Si dangling bond (backed by one Ge, one O and one Si) near the interface of HfO2/SiO2 on Si0.5Ge0.5(001) strained to Si, 0.7 Å into the Si0.5Ge0.5 from interface 1, the upper (001) face of Si0.5Ge0.5 against SiO2, total charge 0, reaction: Si• + H2O → Si-OH + H by LC-ωPBE (remark: one path at one site in one model; the released atom ends up bonded, not free; the products have a lower arrangement; not checked against measurements) → back-reaction barrier, E_b,rev 0.82 eV
Si3N4/Si(001), Si atom (bonded to 4 N at 1.69 to 1.80 Å; 4.3 Å into the amorphous Si3N4 from the interface) in a stack by PBEsol ΔSCF on HSE06 geometries (remark: atoms' shifts narrowly missed their lab check; one small model of the interface; the frozen core made Si's shifts 12% too large in test molecules; includes this model's interface dipole) → Si 2p CLS vs. mean BE inside the Si 2.73 eV, initial-state shift ΔE_B of the Si 2p level relative to its mean in the interior of the silicon 1.42 eV, Si 2p final-state shift vs. the mean BE inside the Si layer 1.31 eV
holes self-trapped as a peroxide in the +2 charge state in amorphous gallium zinc oxide (Ga:Zn atomic ratio 2:1), on atoms within a few Å of an O site at the top of the valence band, originally bonded to Ga at 1.82 Å, Zn at 1.90 Å, Zn at 1.93 Å by HISS (remark: a learned potential made the glass; not checked against measurements, and a related check on crystals missed; a single hole may be bound too weakly; one site in one model) → defect correlation energy U_eff -1.16 eV
P42/nmc tetragonal HfO2, Tm on 12.5% of cation sites, compensating O vacancies on 3.12% of O sites, stress-free, one quasi-random Hf28Tm4O62 cell by HSE06 (remark: not checked against measurements; the tetragonal cell is distorted, and is tetragonal only on average; the cell is held, and may deform if free; nearer to cubic than to tetragonal) → average high-frequency dielectric constant ε_∞ 4.35
TiN in Fm-3m, under a constant hydrostatic tension of 2 GPa, in shear on (110) along [1-10], other stresses relaxed, stress and strain counted from the hydrostatic state by r2SCAN (remark: past the first instability in r2SCAN) → volume strain ε_V under 14% applied shear strain 3.1 %, volume strain ε_V under 17.5% applied shear strain 4.7 %, volume strain ε_V under 21% applied shear strain 6.5 %, volume strain ε_V under 24.5% applied shear strain 8.5 %
phosphosilicate glass (PSG) with P:Si = 1:8 (Si32P4O74 model), reaction P=O + HF → P(F)-OH of one molecule with one P=O bond, at one 1.46 Å bond picked as typical, with the attacked P bonded to 4 O, and the double bond's O to 1 P by r²SCAN+rVV10 (remark: this method missed its lab check on reaction energies; the glass is a bond-switching model) → reaction energy ΔE referenced to the isolated molecule and the bare glass, negative if favorable -0.12 eV
the reaction Co(iPr-dad)2(g) + SiHCl3(g) → CoSi(s) + 2 CH3CN(g) + C2H4(g) + 5 C2H2(g) + 2 H2(g) + 3 HCl(g) + 2 NH3(g), iPr-dad: 1,4-diisopropyl-1,4-diazabutadiene by r²SCAN+rVV10//rev-vdW-DF2 (remark: this method missed its lab check, putting depositions too far uphill) → electronic energy of reaction 18.31 eV, reaction Gibbs energy at 200 °C with all gaseous species at partial pressures of 1 bar 7.23 eV, reaction Gibbs energy at 300 °C with all gaseous species at partial pressures of 1 bar 5.23 eV, reaction Gibbs energy at 400 °C with all gaseous species at partial pressures of 1 bar 3.23 eV
gaseous SnCl⁻, triplet, anion of: tin monochloride by r²SCAN-D4//ωB97X-D3(BJ) (remark: the singlet is spin-contaminated, so the true gap is probably about twice this) → ΔE_elec(singlet − triplet) 0.20 eV
amorphous Si3N4 with 4.3 NH2 and 4.3 NH per nm², reaction C2H3O2* + H2O → AcOH + OH* at a full inhibitor layer of acetic acid (bound by AcOH + NH2* → C2H3O2* + NH3; 4.3 per nm²), 1.16 nm² cell, gas at 10 Pa by transition-state theory on optB88-vdW//r²SCAN+rVV10 (remark: r2SCAN+rVV10 missed its lab check on layers' densities and losses; its edge-sharing tetrahedra may be unusually reactive; one patch of a glass that a learned potential made; the slab has a lower form) → activation energy from the local Arrhenius slope for gaseous product desorption at 250 °C 0.85 eV, log10 k_des (k_des in s⁻¹) for the gaseous product at 250 °C 9.5
supported Sb_4 cluster on a single layer of MoS2, unreacted with the surface by r²SCAN+rVV10 (remark: this method missed its lab check) → energy of the heaped or upright form less the flat-lying form -1.63 eV
sublimation Os2(C5HF6N2)2(CO)6(s) → Os2(C5HF6N2)2(CO)6(g) (C5HF6N2 has SMILES FC(F)(F)c1cc(C(F)(F)F)[n-]n1), molecular crystal, space group P-421m, 2 formula units per primitive cell by PBE0-D4//rev-vdW-DF2 (remark: the same calculation in rev-vdW-DF2 missed its lab check on differences between like compounds) → ΔE_sub (static, no vibrations) 117.9 kJ/mol, subl. enthalpy (298 K) 113.2 kJ/mol, ΔE_disp (D4 part of the static sublimation energy) 137.9 kJ/mol
polar orthorhombic (space group No. 29) HfO2 co-substituted with Gd (3.12% of cation sites) and Sc (3.12% of cation sites) plus compensating O-site vacancies (1.56% of O sites), stress-free, one quasi-random Hf30GdScO63 cell, uniform polarization reversal with the polar and spacer layers swapping roles by r²SCAN+rVV10 (remark: another path to the same state is lower; 4f levels left out) → transition-state volume per cation 35.50 Å3, calculated E_gap (at the transition state) 4.16 eV
Hf0.5Zr0.5O2 (polar orthorhombic Pca2₁) doped with La on 18.8% of the cation sublattice and charge-balanced by vacancies on 4.69% of O sites, stress-free, one quasi-random Hf13Zr13La6O61 cell, single domain, axis 1 the long one and 3 along the polarization as counted from fluorite by HSE06 (remark: not checked against measurements; the polar phase is strongly distorted) → elastic constant C11 298 GPa, elastic constant C22 330 GPa, elastic constant C33 334 GPa, elastic constant C23 118 GPa, elastic constant C13 100 GPa, elastic constant C12 114 GPa
the aqueous cleavage of the Si-N bond of SiF2-NH in the ring SiF2NH(SiH2NH)2 (a cluster model of silicon nitride) by water, 3 further explicit waters, in pure water, associative path by r²SCAN-D4/SMD//B3LYP-D4 (remark: this method missed its lab check) → ΔG of the reactant complex vs. separated reactants (25 °C) 22.2 kJ/mol, G(TS1) − G(separated reactants) for Si–O formation at 25 °C 52.5 kJ/mol, Gibbs free energy of the first intermediate (adduct) relative to the separated reactants at 25 °C 42.4 kJ/mol, Gibbs free energy change from the isolated reactants to the second transition state (hydrogen transfer) at 25 °C 44.4 kJ/mol, G_rel of intermediate 2 (adduct, 25 °C, reference: reactants at infinite separation) 24.7 kJ/mol, Gibbs free energy of TS3 (2 H transfers) relative to the separated reactants at 25 °C 37.5 kJ/mol
RuAl in Pm-3m, no. 221, free-standing wire, 1.33 nm across and running along [111],, 54 atoms per repeat, as Al27Ru27, 300 K, current along the wire by PBEsol on rescaled r²SCAN geometries (remark: not checked against measurements; functionals differ widely on its moments; the k-mesh may miscount a channel) → ballistic conductance G_b 10.3 G₀, specific ballistic conductance G_b/A 0.577 ×10¹⁵ S/m², ballistic G/A as a fraction of the bulk value 0.414, conductivity relative to bulk at the same constant relaxation time 0.138
the reaction Mo(Cp)* → Mo* + (Cp)* on Si-terminated Mo3Si(110) by harmonic transition-state theory on r²SCAN+rVV10//rev-vdW-DF2 (remark: the same calculation in rev-vdW-DF2 missed its lab check on barriers) → log10 k_fwd (s⁻¹) at 200 °C -16.0, log10 k_fwd (s⁻¹) at 300 °C -10.9, log10 k_fwd (s⁻¹) at 400 °C -7.3, log10(k_rev/s⁻¹) at 300 °C, per site at unit coverages 8.8
low-density amorphous InGaZnO4 (4.75 g/cm³), O atom (neighbours In at 2.07 Å (which has 5 O), In at 2.15 Å (6 O), In at 2.17 Å (4 O), In at 2.27 Å (6 O); 2.79 Å from the defect) at an O vacancy (charge +1; the missing O was bonded to 3 In; nearest metals In at 2.0 Å, In at 2.2 Å, In at 2.3 Å, Ga at 3.3 Å and Ga at 3.7 Å) by HSE06 on r²SCAN geometries (remark: not checked against measurements; a learned potential made the glass; this form is never the stable one in HSE06) → oxygen-17 isotropic hyperfine coupling (HFC) -90.0 MHz, ¹⁷O hyperfine coupling A_xx (smallest-magnitude principal value) -73.0 MHz, principal ¹⁷O hyperfine coupling constant of intermediate magnitude -74.0 MHz, ¹⁷O hyperfine principal value (largest in magnitude) -123 MHz
H adatom on freestanding monolayer 1T-SnS2 by rev-vdW-DF2 (remark: not checked against measurements) → binding energy of the free neutral atom to the sheet (positive if bound) 1.80 eV
dissociative electron attachment to gas-phase SnF2Cl yielding SnFCl⁻ + F by ωB97M-V//ωB97X-D3(BJ) (remark: not checked against measurements) → 0 K thermochemical threshold energy 1.40 eV
HF/HCl-induced Si–O scission in SiF3-OSi(OH)3 (a cluster mimicking SiO2) in aqueous medium, 3 further explicit waters, etchant at 1 mol/L, its parts already together, associative path by ωB97M-V/SMD//B3LYP-D4 (remark: this method missed its lab check; the change with temperature is unreliable) → Gibbs free energy barrier at 80 °C (largest rise from the reactants or any preceding minimum) 39.6 kJ/mol, log10(k_Eyring/s⁻¹) per bond at 80 °C with 1 mol/L pre-associated etchant 7.0
MeNH2 adsorbed on bare CoSi2(111), ending in a Si-Co-Si trilayer, coverage 0.91 per nm², intact by RPBE (remark: not checked against measurements) → binding energy to the surface (negative if bound) -0.72 eV
4H-SiC in P63mc, interstitial C next to interstitial C, 4H polytype, charge 0, Cs symmetry, local vibrational mode: the 4th highest of 7, mostly of atoms other than the defect's C and C by r2SCAN (remark: may lie within the host's longitudinal optical band) → fractional contribution to the mode kinetic energy from one C neighbor 1.44 Å from the defect's C 0.60, fractional contribution to the mode kinetic energy from a Si atom in the neighbourhood of the defect 0.07, kinetic energy distribution (KED) fraction for one silicon atom 1.71 Å from the defect's carbon 0.04
In0.25Ga0.75N(0001)-(2×2):H with N adatoms, reaction Mg(C5H5)2(g) + H* → MgC5H5* + C5H6(g) (exchange with a surface group; the molecule's C atom bonds to the surface group's H atom, and the rest of the molecule stays on the surface) at a surface N adatom, 1.11 nm² cell by r²SCAN+rVV10 (remark: not checked against measurements; one random arrangement of the alloy) → transition-state energy relative to the adsorbed state 1.91 eV, transition-state energy relative to the separated reactants 0.33 eV, reverse barrier (from the adsorbed state) 1.12 eV, overall energy barrier including desorption (largest rise from any state to a later one) 2.32 eV
antipolar orthorhombic (Pbca) ZrO2 with Sn on 3.12% of cation sites and uncompensated O vacancies on 3.12% of O sites, stress-free, one quasi-random Zr31SnO62 cell by PBEsol (remark: not checked against measurements) → shortest cell edge in the pseudocubic setting 5.003 Å, middle pseudocubic lattice parameter 5.089 Å, pseudocubic long-axis length 5.253 Å
OH- and H-passivated Si(100)-2×1 with one of each per dimer, lined up on opposite sides of the dimer row, reaction O-H* + SiCl4 → O-SiCl3* + HCl (first ligand exchange), 1.18 nm² cell by HSE06-D3(BJ)//r²SCAN+rVV10 with a ωB97M-V cluster correction (remark: not checked against measurements) → adsorption energy E_ads of the reactant (negative = exothermic) -0.43 eV, energy of reaction ΔE_r (reactants and products both separated) -0.69 eV, reaction energy ΔE_r before product desorption, referenced to the separated reactants -0.87 eV, desorption energy of the gas-phase product 0.18 eV
SiH4 on hydroxylated hexagonal La2O3(0001) at 10.0 OH nm⁻², coverage 0.83 per nm², intact by r²SCAN+rVV10 (remark: one of several forms of this termination; the surface is metastable, as it has a lower form) → total Bader charge summed over the adsorbate atoms, net of nuclear charge 0.00 e, E_vac(after adsorption) − E_vac(before adsorption) 0.87 eV
single CuInP2S6-type layer of CuInP2S6, at +1% biaxial strain, in a form with the mobile ion in the middle plane, moved towards the phosphorus, on the polar form's lattice by r²SCAN+rVV10 (remark: not checked against measurements) → energy difference ΔE vs. the polar structure 274.63 meV per 10-atom cell
TiNi2Cu in Pmmn, no. 59, r2SCAN structure, axes a < c < b by LAK → a-axis ρ₀λ figure of merit in the constant-mean-free-path approximation 9.09 ×10⁻¹⁶ Ω m², resistivity–mean free path product for transport along b, constant-λ approximation 10.3 ×10⁻¹⁶ Ω m², ρ₀λ product along c (constant mean free path approximation) 22.0 ×10⁻¹⁶ Ω m², ρ×λ figure of merit (constant mean free path, from the isotropic average of the conductivity tensor) 11.9 ×10⁻¹⁶ Ω m²
isolated Al⁰–Sb⁰ atom pair, lowest electronic state found, relative to the separate atoms by scalar-relativistic CCSD(T) (remark: not checked against measurements) → interatomic potential energy U(r) at r = 1.2 Å 47.60 eV, interatomic potential energy U(r) at r = 1.3 Å 32.23 eV, interatomic potential energy U(r) at r = 1.4 Å 21.83 eV, interatomic potential energy U(r) at r = 1.5 Å 14.57 eV, interatomic potential energy U(r) at r = 1.6 Å 9.417 eV, interatomic potential energy U(r) at r = 1.8 Å 3.181 eV
h-BN, interstitial H, at the measured lattice, charge -1, C3v symmetry by PBEsol → d(H–B) at the defect 1.223 Å
gas-phase reaction Al(CH3)ClI → AlCl + CH3I by rev-vdW-DF2//PBE0-D3(BJ) (remark: the same calculation in ωB97M-V missed its lab check on main-group barriers) → single-step activation enthalpy at 298 K 338.6 kJ/mol
gaseous InMe3(SMe2), name: (dimethyl sulfide)trimethylindium by ωB97M-V//ωB97X-D3(BJ) (remark: not checked against measurements) → vertical ionization energy 8.49 eV, AIE 7.44 eV